Calculations on the point defect Sb_P[0] in trigonal In3PSb2 (P-3m1, trigonal) (24-atom cell, from the pure elements) with PBEsol yield a formation energy of 0.35 eV.
Calculations on the point defect Si_As[0] in hexagonal SrRh6SiAs3 (P-6m2, hexagonal) (33-atom cell, from the pure elements) with HSE06 (remark: doubtful: it includes the strain energy of another functional's geometry) yield a formation energy of -0.43 eV.